Relaxed structures from a DFT study of an O vacancy near the interface of HfO2 on Ge(001)

They can include metastable forms and reference structures, such as a clean host or a free molecule. Learned potentials proposed many of the starting structures, and made any amorphous part.

A periodic cell (Ge88H4Hf37O86), relaxed in r2SCAN:
215
Lattice="11.3521 0 0 0 11.3521 0 -0.0988 -0.4446 27.7928" pbc="T T T"
Ge 11.008 8.841 0.428
Ge 0.379 2.465 0.495
Ge 5.795 7.966 0.541
Ge 2.648 0.044 0.641
Ge 3.287 5.025 0.617
Ge 8.091 5.54 0.59
Ge 8.678 0.037 0.705
Ge 5.103 3.251 0.683
Ge 9.782 7.058 1.68
Ge 7.037 9.81 1.731
Ge 1.461 4.115 1.944
Ge 4.187 1.387 1.951
Ge 4.152 6.894 1.974
Ge 1.26 9.9 1.969
Ge 10.065 1.438 2.062
Ge 6.898 4.104 2.099
Ge 11.266 5.622 3.15
Ge 5.636 11.232 3.223
Ge 2.727 8.415 3.282
Ge 8.45 8.436 3.255
Ge 8.48 2.76 3.385
Ge 2.771 2.702 3.455
Ge 5.598 5.613 3.496
Ge 11.327 11.279 3.502
Ge 7.057 1.26 4.712
Ge 9.899 4.246 4.724
Ge 1.325 6.972 4.68
Ge 4.203 9.845 4.69
Ge 4.189 4.136 4.831
Ge 7.064 7.064 4.781
Ge 9.846 9.811 4.763
Ge 1.395 1.33 4.897
Ge 2.747 5.581 6.146
Ge 11.293 8.386 6.134
Ge 5.66 2.703 6.153
Ge 11.294 2.799 6.192
Ge 8.486 5.638 6.178
Ge 5.619 8.459 6.165
Ge 2.841 11.238 6.214
Ge 8.45 11.238 6.167
Ge 4.182 6.999 7.541
Ge 4.27 1.317 7.62
Ge 9.866 1.332 7.565
Ge 1.378 4.197 7.618
Ge 7.066 4.158 7.551
Ge 9.909 7.016 7.626
Ge 1.371 9.796 7.554
Ge 7.058 9.848 7.605
Ge 11.304 -0.116 8.945
Ge 5.613 5.574 8.945
Ge 5.683 -0.099 9.038
Ge 2.829 2.763 8.994
Ge 8.49 2.774 8.989
Ge -0.031 5.598 9.042
Ge 2.768 8.381 8.98
Ge 8.504 8.461 9.029
Ge 1.379 1.303 10.322
Ge 7.052 6.992 10.338
Ge 4.215 9.788 10.344
Ge 7.119 1.344 10.422
Ge 9.938 4.142 10.434
Ge 4.224 4.195 10.446
Ge 1.359 7.025 10.48
Ge 9.944 9.868 10.491
Ge 2.793 -0.126 11.687
Ge 0.022 2.67 11.815
Ge 5.672 2.734 11.807
Ge 8.504 5.633 11.752
Ge 5.609 8.363 11.753
Ge 8.595 0.019 11.897
Ge 2.73 5.565 11.88
Ge 0.005 8.461 11.98
Ge 7.031 9.909 13.046
Ge 4.135 1.313 13.085
Ge 7.245 4.064 13.141
Ge 4.174 6.976 13.246
Ge 1.315 4.128 13.296
Ge 9.903 6.967 13.327
Ge 1.494 9.955 13.327
Ge 10.068 1.344 13.454
Ge 5.86 5.619 14.302
Ge 5.506 -0.156 14.412
Ge 10.804 5.067 14.548
Ge 8.184 8.33 14.461
Ge 2.698 2.565 14.595
Ge 9.091 3.28 14.607
Ge 3.181 8.751 14.623
O 6.806 7.159 14.694
Ge 0.388 0.155 14.933
O 4.41 10.002 15.239
H 6.29 0.581 15.509
O 1.612 1.4 15.559
O 3.934 3.062 15.675
O 5.872 5.236 16.035
H 11.264 5.301 15.975
O 3.068 5.578 16.121
O 2.617 8.412 16.224
O 8.034 8.765 16.181
O 8.676 3.001 16.297
O 11.086 10.722 16.341
O 8.552 5.912 16.735
Hf 6.688 7.078 16.859
O 0.165 7.693 16.932
O 5.034 7.995 17.228
Hf 4.178 4.365 17.289
O 4.402 0.682 17.446
O 5.91 3.011 17.438
Hf 2.007 6.707 17.361
O 2.258 10.63 17.388
Hf 4.2 9.789 17.518
Hf 7.616 4.184 17.575
O 8.329 0.459 17.655
O 6.203 10.359 17.709
O 2.422 3.25 17.837
Hf 0.584 9.489 17.832
Hf 2.506 1.202 17.884
Hf 6.332 1.128 18.032
O 0.416 5.518 18.004
Hf 8.199 9.792 18.019
Hf 10 6.784 18.144
O 6.06 5.576 18.382
O 9.981 8.912 18.39
O 7.709 7.737 18.546
O 0.482 1.458 18.6
Hf 9.721 1.567 18.738
O 3.22 5.669 18.667
O 2.066 8.207 18.8
O 10.35 3.544 18.917
O 7.946 2.675 19.04
Hf 0.946 3.867 19.101
O 8.503 5.277 19.097
O 4.112 9.842 19.573
O 10.052 -0.162 19.688
O 1.002 10.222 19.744
O 5.772 0.837 19.906
O 2.844 1.048 19.855
O 4.311 3.61 19.856
Hf 6.914 6.462 19.974
O 7.609 10.124 19.973
O 10.391 6.781 20.074
Hf 9.086 3.977 20.589
O 1.438 5.154 20.643
O 5.995 8.13 20.615
Hf 0.702 0.68 20.667
Hf 3.473 5.341 20.656
Hf 2.449 9.059 20.684
O 1.123 2.695 20.843
Hf 5.718 10.207 20.797
Hf 4.415 1.99 20.924
O 9.931 1.973 20.86
Hf 9.135 10.303 21.248
O 3.32 7.265 21.287
O 7.9 5.474 21.439
O 5.404 5.739 21.457
O 10.533 4.605 21.809
Hf 10.813 6.778 21.985
O 9.329 8.463 22.028
O 1.877 10.857 22.043
O 0.801 8.386 22.068
O 4.065 9.497 22.092
O 8.068 3.119 22.24
O 10.74 -0.151 22.273
O 5.334 0.292 22.34
O 8.116 0.216 22.385
O 3.075 4.353 22.438
Hf 5.049 7.669 22.402
O 3.188 1.736 22.514
O 5.354 3.102 22.513
Hf 1.048 3.968 22.454
Hf 6.69 4.543 22.81
O 6.691 9.278 22.761
Hf 9.514 1.826 22.878
O 0.171 2.197 23.339
Hf 3.513 -0.118 23.35
O 0.836 5.869 23.379
Hf 0.529 9.875 23.421
O 6.686 6.702 23.457
O 9.505 6.445 23.56
Hf 8.255 8.141 23.811
Hf 6.663 -0.189 23.942
Hf 3.816 3.187 23.935
O 4.523 7.507 24.359
O 2.302 9.871 24.371
O 9.432 3.32 24.538
O 10.231 9.101 24.453
O 8.911 0.886 24.642
O 1.823 3.717 24.553
O 4.805 4.76 24.718
O 4.886 10.43 24.697
O 7.273 4.499 24.808
O 2.973 1.385 24.923
O 6.436 1.654 24.875
O 0.104 -0.018 25.035
O 7.843 9.824 25.023
Hf 1.017 1.822 25.16
Hf 9.269 5.324 25.19
Hf 1.445 5.737 25.344
Hf 5.958 6.286 25.363
O 8.016 6.951 25.593
Hf 3.582 8.865 25.608
Hf 9.623 10.636 25.631
Hf 8.022 2.456 25.705
O 2.108 7.532 25.76
O 11.005 5.664 26.082
O 11.192 2.511 26.669
O 5.136 7.796 26.694
O 2.621 4.912 26.821
H 0.196 8.031 26.889
O 8.4 0.62 27.049
O 8.541 4.102 27.024
H 5.523 2.422 27.072
O 3.346 9.933 27.293
O 1.473 0.81 27.618
O 9.797 9.801 27.607
O 6.579 6.025 27.668

A periodic cell (Ge176H8Hf74O171, charge +2), relaxed in HSE06:
429
Lattice="11.3521 11.3521 0 -11.3521 11.3521 0 -0.0988 -0.4446 27.7928" pbc="T T T"
Ge -0.32 20.218 0.42
Ge 0.431 2.481 0.496
Ge -5.516 7.995 0.537
Ge 5.918 7.976 0.493
Ge -0.241 8.766 0.47
Ge 0.359 13.799 0.497
Ge -3.164 16.893 0.532
Ge 3.342 5.033 0.566
Ge -3.213 5.587 0.597
Ge 2.706 11.439 0.584
Ge -6.226 14.603 0.64
Ge -2.542 11.266 0.701
Ge -8.681 11.402 0.657
Ge 8.716 11.411 0.706
Ge 5.142 14.631 0.711
Ge 3.345 16.391 0.679
Ge -1.522 7.054 1.724
Ge -4.264 9.801 1.74
Ge 7.09 9.825 1.734
Ge -1.531 18.428 1.668
Ge 1.524 4.13 1.924
Ge 4.238 6.907 1.903
Ge 1.336 9.924 1.945
Ge -7.133 12.754 1.938
Ge 4.217 12.754 1.948
Ge 1.469 15.469 1.917
Ge -4.401 15.465 2.027
Ge 4.211 18.276 1.992
Ge 1.28 21.263 1.975
Ge -1.249 1.456 2.059
Ge -1.243 12.725 2.084
Ge 6.948 15.495 2.102
Ge -0.059 16.987 3.135
Ge -0.037 5.61 3.156
Ge 2.806 8.422 3.235
Ge -5.677 11.25 3.208
Ge 5.67 11.245 3.215
Ge -2.867 8.434 3.279
Ge -2.846 14.106 3.339
Ge -2.861 19.796 3.256
Ge 2.757 19.782 3.279
Ge -2.835 2.779 3.379
Ge 5.65 5.611 3.443
Ge -8.54 14.066 3.449
Ge 2.782 14.063 3.44
Ge -11.352 11.291 3.506
Ge 0.04 11.251 3.518
Ge 5.636 16.985 3.507
Ge 1.377 6.995 4.644
Ge -1.418 4.252 4.723
Ge 4.24 9.848 4.67
Ge -7.118 9.859 4.671
Ge -4.259 12.626 4.693
Ge 7.09 12.63 4.697
Ge -1.435 15.596 4.683
Ge 1.352 18.333 4.663
Ge -4.26 7.074 4.799
Ge 7.091 7.063 4.754
Ge -1.469 9.813 4.771
Ge 9.873 9.826 4.765
Ge -7.116 15.51 4.806
Ge 4.206 15.507 4.818
Ge -9.929 12.694 4.888
Ge 1.423 12.689 4.894
Ge 2.785 5.604 6.123
Ge -0.018 8.383 6.127
Ge 5.646 8.46 6.145
Ge -5.661 14.065 6.138
Ge 5.681 14.067 6.138
Ge 2.758 16.948 6.144
Ge -0.029 19.741 6.124
Ge -0.034 2.806 6.189
Ge -2.837 5.639 6.177
Ge -5.718 8.478 6.165
Ge -8.482 11.244 6.201
Ge 2.872 11.242 6.192
Ge -2.873 11.259 6.16
Ge 8.468 11.254 6.167
Ge -0.051 14.157 6.169
Ge -2.841 16.984 6.151
Ge -4.268 4.169 7.544
Ge -7.164 7.025 7.536
Ge 4.204 7.021 7.53
Ge 1.391 9.82 7.534
Ge -4.259 15.518 7.536
Ge 1.398 21.152 7.54
Ge -1.467 1.346 7.562
Ge 1.408 4.215 7.588
Ge -1.424 7.024 7.612
Ge -4.283 9.877 7.592
Ge 7.066 9.852 7.587
Ge -7.061 12.681 7.601
Ge -1.469 12.702 7.563
Ge 4.283 12.68 7.594
Ge 1.381 15.547 7.595
Ge -1.418 18.361 7.598
Ge -0.031 -0.115 8.928
Ge -5.737 5.588 8.925
Ge 5.633 5.582 8.924
Ge -0.034 11.249 8.941
Ge -2.853 2.78 8.995
Ge 2.846 2.779 8.973
Ge -0.013 5.599 9.018
Ge -8.572 8.403 9.001
Ge 2.794 8.426 8.964
Ge -2.84 8.481 9.005
Ge 8.524 8.458 8.992
Ge -5.667 11.271 9.04
Ge 5.674 11.259 9.013
Ge -2.851 14.139 8.997
Ge 2.831 14.115 8.972
Ge -0.024 16.935 9.031
Ge 1.412 1.298 10.292
Ge -4.317 7.03 10.299
Ge 7.087 6.985 10.304
Ge 1.4 12.655 10.321
Ge -1.395 4.16 10.431
Ge 4.253 4.195 10.425
Ge 1.347 7.077 10.415
Ge -7.132 9.831 10.376
Ge 4.215 9.829 10.363
Ge -4.248 12.72 10.422
Ge 7.094 12.696 10.394
Ge -1.4 15.49 10.45
Ge 4.214 15.56 10.415
Ge -1.413 9.887 10.473
Ge 9.95 9.864 10.453
Ge 1.369 18.355 10.459
Ge -2.86 5.68 11.694
Ge 5.663 8.387 11.697
Ge -8.554 11.292 11.747
Ge -0.006 2.584 11.794
Ge 2.757 5.643 11.779
Ge -5.75 8.377 11.764
Ge 2.78 11.244 11.751
Ge 8.563 11.356 11.839
Ge 0.042 13.999 11.825
Ge 5.64 14.092 11.771
Ge -2.85 16.979 11.76
Ge -2.796 11.371 11.88
Ge -5.69 14.102 11.853
Ge 2.754 16.924 11.89
Ge 0.002 19.791 11.926
Ge 0.001 8.473 11.955
Ge -4.139 4.102 13.041
Ge 7.056 9.895 13.047
Ge 1.158 4.284 13.099
Ge -4.384 9.961 13.054
Ge 4.148 12.696 13.136
Ge 4.215 7.022 13.156
Ge -7.295 12.815 13.205
Ge -4.109 15.425 13.184
Ge -7.177 6.996 13.275
Ge -1.532 7.061 13.279
Ge -9.898 9.935 13.266
Ge 1.341 15.468 13.3
Ge -1.437 18.322 13.299
Ge -1.365 1.313 13.427
Ge 1.458 9.92 13.364
Ge -1.314 12.664 13.419
Ge -5.456 5.639 14.308
Ge -5.509 17.009 14.317
Ge -5.929 11.25 14.426
Ge 5.54 11.194 14.404
Ge -2.364 3.285 14.52
Ge -0.7 5.134 14.466
Ge 8.204 8.307 14.473
Ge -3.212 8.414 14.496
Ge -0.522 16.432 14.519
Ge -8.237 8.765 14.637
Ge 3.238 8.756 14.591
Ge -2.214 14.625 14.581
O -4.537 7.183 14.689
O 6.816 7.154 14.736
Ge 2.617 13.85 14.681
Ge -11.045 11.445 14.855
Ge 2.65 3.979 15.012
Ge 0.254 11.406 14.957
O -7.012 10.03 15.234
O 4.451 9.996 15.217
H -5.071 11.868 15.542
H 6.343 11.928 15.49
O 1.485 12.646 15.537
O -7.278 14.544 15.501
H -0.086 5.338 15.843
O -5.411 5.187 16.014
O 2.797 5.395 16
H -0.095 16.673 15.956
O 3.552 14.083 16.113
O -5.676 16.714 16.061
O -2.867 3.043 16.178
O 2.886 8.26 16.206
O 8.114 8.703 16.2
O -3.341 8.786 16.215
O 2.461 19.729 16.188
O -2.519 14.328 16.287
O 3.09 16.843 16.329
O -0.291 21.988 16.271
O -0.385 10.71 16.416
O -2.792 5.931 16.739
O -2.787 17.222 16.729
Hf -4.712 7.107 16.846
Hf 6.735 7.052 16.896
O 0.266 7.752 16.958
O 0.12 19.036 16.951
O -6.39 8.035 17.082
O -9.05 10.694 17.301
Hf 2.007 6.814 17.391
O 5.17 8.016 17.399
O 2.227 10.535 17.422
O -5.3 14.355 17.359
Hf 1.929 18.056 17.405
Hf -3.882 4.184 17.515
Hf 4.398 4.24 17.457
Hf -7.073 9.838 17.502
Hf 4.236 9.783 17.526
O 4.419 11.922 17.45
O -6.898 12.097 17.475
O 5.773 14.336 17.485
O -3.038 11.779 17.577
Hf -3.565 15.491 17.57
Hf 4.044 15.617 17.565
O 2.495 3.161 17.706
O 6.28 10.37 17.664
O 8.419 11.804 17.676
Hf 2.521 12.553 17.677
O -5.119 10.36 17.827
Hf 0.626 20.849 17.774
O 0.531 5.459 17.911
Hf 0.405 9.579 18.03
Hf 8.258 9.806 18.001
Hf 6.377 12.457 18.008
O 0.293 16.896 18.023
Hf -1.293 6.524 18.113
Hf -3.067 9.736 18.138
Hf -8.764 12.489 18.094
Hf -4.926 12.455 18.053
O 2.272 14.557 18.117
Hf -1.39 18.196 18.194
O -5.481 5.596 18.361
O -1.444 8.492 18.431
O -5.149 16.839 18.403
O -1.295 20.344 18.435
O 3.412 5.706 18.525
O 0.497 1.562 18.591
O 7.845 7.671 18.573
O -3.895 7.807 18.553
O 0.568 12.455 18.638
Hf -1.496 12.723 18.648
Hf -1.669 1.652 18.825
O -1.037 3.665 18.841
O 2.035 19.565 18.807
O 1.992 8.167 18.883
O 7.885 14.014 18.907
O 2.866 16.9 18.879
Hf 0.947 3.757 19.015
O -3.033 5.287 19.038
O -3.329 13.937 18.992
O -0.876 14.685 19.019
O -2.706 16.531 19.107
O -1.378 10.727 19.157
Hf 0.938 15.449 19.28
O -7.23 9.864 19.546
O 4.181 9.773 19.579
O -10.271 10.337 19.667
O -6.96 14.908 19.66
O 10.077 11.319 19.846
O 2.991 12.406 19.771
Hf -4.569 6.483 19.94
O 7.681 10.138 19.924
O 1.011 10.174 19.9
O -5.52 12.216 19.927
O 5.827 12.172 19.872
O 4.301 15.049 19.894
O -8.409 12.394 19.983
Hf -4.307 17.747 20.015
O -1.043 6.308 20.139
O -3.681 10.17 20.08
O -0.989 18.113 20.139
O 1.538 5.061 20.494
Hf 3.539 5.299 20.534
Hf -2.32 15.081 20.546
Hf -2.145 4.262 20.601
O -5.395 8.171 20.638
Hf 0.634 0.675 20.733
O 6.169 8.072 20.727
Hf 2.532 9.017 20.697
Hf -8.869 9.137 20.669
Hf 1.19 12.095 20.669
O -1.539 12.81 20.709
O -1.424 2.193 20.848
O 1.136 2.676 20.807
Hf -5.591 10.228 20.786
Hf 5.81 10.17 20.791
Hf 3.402 16.733 20.838
Hf 4.532 13.372 20.908
O 1.241 14.118 20.867
Hf -6.835 13.364 20.966
O 1.22 16.698 20.965
O 3.356 7.177 21.236
Hf -1.999 10.466 21.172
O 3.333 18.677 21.293
O -3.489 5.638 21.417
O 5.478 5.647 21.39
Hf 9.043 10.396 21.378
O -3.371 16.662 21.419
O -6.007 5.786 21.496
O -0.902 15.234 21.939
O -0.743 4.613 21.985
Hf -0.483 6.79 22.012
O 0.897 8.343 22.034
O -1.923 8.589 21.953
O 2.148 10.759 22.007
O -9.486 10.891 22.046
Hf -0.299 18.181 21.955
O 4.287 9.394 22.1
O -7.277 9.562 22.082
O 0.957 19.754 22.099
O -1.698 19.963 22.084
O -3.212 3.349 22.218
O -0.345 11.178 22.224
O -3.325 14.289 22.198
O 3.177 4.318 22.31
O 10.733 11.269 22.328
O 5.43 11.643 22.292
O -5.96 11.674 22.336
O 8.163 11.919 22.34
Hf 1.135 3.975 22.407
Hf 5.036 7.524 22.356
Hf -6.285 7.738 22.44
O -3.042 11.508 22.536
O -8.102 13.108 22.526
O 3.273 13.068 22.462
O -5.937 14.402 22.522
O 5.406 14.491 22.484
O 3.054 15.683 22.514
O 7.235 9.597 22.556
Hf 1.034 15.216 22.63
Hf -4.647 4.637 22.812
O -4.676 9.289 22.785
Hf -4.581 15.821 22.826
Hf -1.805 2.031 22.873
Hf -1.668 13.214 22.859
O 0.247 2.255 23.326
O 0.961 5.923 23.319
O 6.812 6.882 23.351
Hf 0.679 9.846 23.393
Hf 3.688 11.213 23.367
Hf -7.805 11.254 23.355
O 0.367 13.388 23.444
O -1.719 17.834 23.433
Hf 0.531 21.274 23.433
O -1.801 6.514 23.53
O -4.642 6.768 23.453
O 0.748 17.067 23.508
Hf -3.033 8.217 23.726
Hf 8.456 8.219 23.756
Hf -4.634 11.162 23.928
Hf 6.842 11.282 23.902
Hf 3.907 14.517 23.948
Hf -7.488 14.592 23.908
O 4.612 7.482 24.326
O 2.501 9.792 24.284
O -6.812 7.535 24.38
O -0.983 9.059 24.384
O -9.027 9.914 24.375
O 1.905 3.783 24.479
O 5 4.797 24.514
O -1.808 14.728 24.482
O -1.882 3.398 24.562
O 5.088 10.421 24.644
O 8.955 12.324 24.64
O 4.885 16.135 24.649
O -1.016 20.49 24.56
O -6.437 10.484 24.7
O -1.875 12.269 24.69
O 1.915 14.993 24.681
O -3.927 16.061 24.716
O -4.024 4.589 24.81
O 3.119 12.681 24.891
O -8.311 12.816 24.929
O 6.489 13.112 24.859
O 0.161 0.052 25.02
O -3.352 9.89 24.958
O 7.949 9.902 24.991
O -4.446 12.933 24.956
Hf 1.078 1.874 25.146
O 0.397 11.137 25.122
Hf -1.956 16.724 25.09
Hf -2.05 5.406 25.189
Hf 1.522 5.78 25.312
Hf 6.157 6.356 25.266
Hf 1.15 13.034 25.267
Hf -5.336 6.338 25.359
Hf 1.495 17.055 25.443
O -3.293 7.038 25.547
O -3.173 18.39 25.511
Hf -7.77 8.88 25.622
Hf 3.719 8.854 25.598
Hf -1.523 10.547 25.618
Hf 9.678 10.721 25.657
Hf 8.07 13.873 25.721
O 2.129 18.882 25.739
O 2.236 7.536 25.778
Hf -2.849 13.649 25.834
O -0.278 5.718 26.017
O -0.294 17.007 26.168
O 5.301 7.844 26.645
O -0.078 2.542 26.666
O -6.18 7.83 26.698
O -0.301 13.687 26.655
O 2.693 4.878 26.75
O 2.72 16.314 26.878
H 0.226 19.405 26.887
O -2.753 4.179 27.02
H 0.327 7.908 26.962
O -2.738 11.849 27.047
H -5.844 13.746 27.03
O -2.7 15.464 26.974
O 8.448 12.011 27.057
H 5.529 13.818 27.084
O 3.401 9.996 27.224
O -8.002 9.929 27.305
O -1.441 9.689 27.608
O 9.838 9.839 27.615
O -9.851 12.161 27.642
O 1.572 12.273 27.575
O -4.634 17.417 27.605
O -4.707 6.081 27.666
